RbAgF3 (space group Pm-3m), -0.5% uniaxial strain along [111]
functional: DFT-LDA
density of states within about 0.2 eV of the Fermi level: 0.256 states/eV per atom
energy relative to the unstrained cell: 0.061 meV/atom
uniaxial stress, positive in tension: -0.215 GPa

SnPbGe2 (space group R3m), uniaxial strain ∥ [0001]: +0.5%
functional: GGA-PBE
density of states within about 0.2 eV of the Fermi level: 0.128 states/eV per atom
energy relative to the unstrained cell: 0.150 meV/atom
uniaxial stress, positive in tension: 0.345 GPa